Calculated properties

DFT (r2SCAN) run on am-InGaZnO4, O atom (bonded to 2 Ga and 1 Zn; 3.49 Å from the defect) at an O vacancy (charge +2; the missing O was bonded to 1 In and 2 Zn; nearest metals In at 2.2 Å, Zn at 2.4 Å, Zn at 2.5 Å, Ga at 2.7 Å and Ga at 2.8 Å) (remark: not checked against measurements; a learned potential made the glass; without the cell's charged background, about 0.2 eV higher per unit of positive charge; with the core hole its sign may differ) finished: initial-state O 1s binding-energy shift (relative to its element's mean in the defect-free film) = 0.34 eV, initial-state O 1s binding-energy shift (relative to the same atom without the defect) = 0.22 eV